First-principles data

Task: estimate the MACE-MPA-0 (machine-learned potential) result for Nb2 Ta3 Te4 in No. 8.
Answer: heat of formation -0.25 eV atom⁻¹

Task: estimate the GGA-PBEsol result for Ge2 Si3 Sn1 in No. 8.
Answer: heat of formation 0.06 eV atom⁻¹

Task: estimate the GGA-PBEsol result for Ga1 Mg1 in No. 63.
Answer: heat of formation -0.15 eV atom⁻¹
Experiment gives Ga1 Mg1 (I41/a) a formation enthalpy of -21.07 kJ/mol (derived from measured fusion and liquid mixing enthalpies, fusion and mixing calorimetry).

Task: estimate the PET-OMat-S (machine-learned potential) result for Ca2 Ge1 Sn1 Sr4 Te8 in No. 12.
Answer: heat of formation -1.30 eV atom⁻¹